Within optB86b-vdW, Al3As2N [Cmc21, orthorhombic] (remark: doubtful: it includes the strain energy of another functional's geometry) is found to have an energy of mixing from AlN and AlAs in the P63mc structure of 130.1 meV/atom.
Within AM05, Al6AsN5 [P31m] (remark: doubtful: it includes the strain energy of another functional's geometry) is found to have an energy of mixing from AlN and AlAs in the P63mc structure of 157.4 meV/atom.